(11-20) GeSi2 surface in P-3m1, 5.8 Å film, hydrogen-capped / LDA / electron affinity 3.42 eV
Bi2Sb4Se2Te7 in C2/m, freestanding sheet, 1 layer / PBE+D3(BJ) / ionization energy 4.98 eV
TiVO4 (titanium vanadium oxide) in P-42_1m, (100) facet, 6.9 Å film / PBE+U (remark: doubtful: it includes the strain energy of another functional's geometry) / surface energy 0.93 J/m²
K8Se3S in Pm-3m / PBEsol+D3 (remark: doubtful: it includes the strain energy of another functional's geometry) / formation energy -1.11 eV per atom
Zn3CdO4 (zinc cadmium oxide) in P-43m / PBEsol / bulk modulus 134 GPa
Al2PAs in R3m, neutral interstitial As, 52-atom cell / LDA / calculated widest gap near the Fermi level 0.670 eV / calculated gap between filled and empty levels 0.000 eV
Ag-W compound Ag3W in Fm-3m / r2SCAN (remark: doubtful: it includes the strain energy of another functional's geometry) / energy of mixing from W and Ag in the Im-3m structure 909.4 meV/atom
WMoS2Te2 in Cm, freestanding sheet, 1 layer / r2SCAN+D3(BJ) / formation energy -0.49 eV per atom
HfZr2Ta3N6 in P-62m / PBE / density of states within about 0.4 eV of the Fermi level 0.358 states/eV per atom / shear modulus (Hill average) 166.6 GPa / Young's modulus (Hill average) 419.2 GPa / highest zone-centre vibration of the computed cell 644.5 cm⁻¹ / energy of mixing from ZrTaN2 and HfTaN2 in the P-6m2 structure -0.109 meV/atom
TiZrO4 in Cmmm / PBE / volume 11.9 Å³ per atom
SnSi2CGe2 in P3m1 / MACE-MPA-0 (machine-learned potential) (remark: without LO-TO splitting) / highest zone-center phonon 573 cm⁻¹
CaF2-type PtAl2 / PBE / lattice constant a 5.945 Å / density 7.874 g/cm³ / mean distance to the nearest neighbour 2.574 Å / shortest distance between two atoms 2.574 Å; vs observed: a = 5.92 Å (cF12), density = 7.963 g/cm³ (X-ray)
rock-salt InN / PET-MAD-S 1.6 (machine-learned potential) / longitudinal speed of sound in a polycrystal 6.199 km/s / transverse speed of sound in a polycrystal 3.523 km/s / elastic Debye temperature 501.2 K; vs observed: InN (P63mc): Debye temperature = 660 K (calorimetric, fit over narrow temperature range, heat capacity Debye fit)
Zr5Al2C3 (zirconium aluminum carbide) in C2/m, W dopant on a Zr site (site 3 of 3), 1 in 15 / PBEsol / density of states within about 0.4 eV of the Fermi level 0.342 states/eV per atom
Hf3ZrSe7Te, freestanding sheet / PBEsol / calculated band gap 0.00 eV
HfZrN2O in Cm, neutral vacant Hf site (site 1 of 3), 30-atom cell, from the pure elements / TPSS (remark: doubtful: it includes the strain energy of another functional's geometry) / formation energy 9.43 eV
Ti2CN in P4/mmm, Nb substituting for Ti (next to 2 C and 4 N), 1 in 16 / PBE / lattice constant a 3.040 Å / lattice constant c 4.296 Å / mean distance from the doped site to its 6 nearest neighbours 2.180 Å / change in volume per atom 0.814 %
Sn4Si3GeO16 in Imm2, neutral vacant O site (site 6 of 8), 24-atom cell / PBE / mean outward shift of the defect site's first shell of neighbours 0.015 Å / largest shift of a host atom 0.669 Å
VWCN in R3m / PBE / density of states within about 0.4 eV of the Fermi level 0.493 states/eV per atom
NbSbO5 in Cc, neutral vacant Nb site, 28-atom cell / AM05 / net spin moment of the cell 5 μB / largest spin moment on one atom 1.171 μB
CsRbCu2O4 in Amm2 / SevenNet-0 (machine-learned potential) / shear modulus (Hill average) 9.57 GPa / Young's modulus (Hill average) 25.85 GPa / Poisson's ratio (Hill average) 0.350 / longitudinal speed of sound in a polycrystal 3.259 km/s / transverse speed of sound in a polycrystal 1.564 km/s / elastic Debye temperature 187.6 K
Ta2Nb2C3 (tantalum niobium carbide) in R3m, (11-20) facet, 4.7 Å film / r2SCAN / calculated band gap 0.00 eV
(11-20) CdZnSSe surface in R3m, 10.0 Å film / PBEsol / surface energy 0.27 J/m²
Bi2Sb2SeSTe4 in Cm / PBEsol / formation energy -0.21 eV per atom